DFT results

compound, theory, result
rhombohedral Zr₃O(101̄1)/hexagonal AuSn(101̄0), r2SCAN+rVV10, work of separation W_sep 2.96 J/m²; minimum interfacial distance 2.77 Å; contact potential difference (CPD) -1.20 eV
"Ge/Ge0.5Si0.5 heterojunction, coherently strained to (001)-oriented Ge0.5Si0.5", HSE06 + SOC, CBO (Ge0.5Si0.5 − Ge) -0.238 eV; VBO (Ge − Ge0.5Si0.5) 0.525 eV; computed energy gap of Ge 0.681 eV; computed energy gap of Ge0.5Si0.5 0.968 eV